Computed values

Ca2Au2Bi (space group Cmmm) was studied in r²SCAN+rVV10, where its states at the Fermi level per eV per atom of its element (Ca 3d) equals 0.19, its states at the Fermi level per eV per atom of its element (Au 5d) equals 0.030, its states at the Fermi level per eV per atom of its element (Bi 6s) equals 0.024 and its states at the Fermi level per eV per atom of its element (Bi 6p) equals 0.33. Pt$_{5}$Rh$_{6}$Ni (space group Immm) was studied in DFT (r2SCAN), where its site moments (Ni) equals 1.14 μB. Within DFT (r2SCAN), Ag5DyF8 (space group I-4) (remark: 4f levels left out) is found to have an energy above hull of 12 meV/atom and a density of 7.48 g/cm³. HfLiNaTe$_{3}$ (space group P2$_{1}$/m) was studied in r²SCAN+rVV10, where its energy of formation equals -1.0 eV per atom. AgFeSe$_{2}$O$_{8}$ (space group C2/m) was studied in r²SCAN+U shifted to the HSE06 gap, where its refractive index at long wavelengths equals 1.92, its electronic permittivity equals 3.68, its refractive index at 589 nm equals 2.01, its birefringence at long wavelengths equals 0.076, its birefringence at 589 nm equals 0.121 and its onset of direct absorption at 1 per μm equals 2.56 eV. Within DFT (r2SCAN), PrPtF7 (space group P21/c) is found to have an electron mass (at 7° from c) of 6.0 m_e, an electron mass (at 7° from the normal to the bc plane) of 24 m_e and an electron mass (along b) of 29 m_e. Within DFT (r2SCAN), ZrScY$_{2}$O (space group P4/mmm) is found to have a quadrupole coupling size (O) of 0.542 MHz and a highest NQR line (O) of 0.163 MHz. Within DFT (r2SCAN), Ag$_{6}$PtPd$_{5}$ (space group Immm) is found to have a volume of 16 Å³ per atom. Cs2U3TaO12 (space group C2/m) was studied in r²SCAN+U, where its nearest neighbours (Ta–O) equals 1.98 Å, its nearest neighbours (U–O) equals 2.05 Å and its nearest neighbours (Cs–O) equals 3.39 Å. Within DFT (r2SCAN), Sr2Pt3GaAl4 (space group P-4m2) is found to have an absorption of a small sphere in water (400 to 700 nm) of 27 μm²/μm³ and an absorption of a small sphere in water (700 to 1350 nm) of 4.8 μm²/μm³. Within DFT (r2SCAN), the 193Ir Mössbauer spectrum of Ba2IrPt3Sn4 (space group P-4m2) is found to have an isomer shift against Ir metal (Ir) of -0.35 mm/s. CeMgPN (space group R-3m) was studied in DFT (r2SCAN), where its electrons per atom (filled shells, N 2p) equals 3.8 and its band centre from the valence band top (filled shells, N 2p) equals -1.75 eV.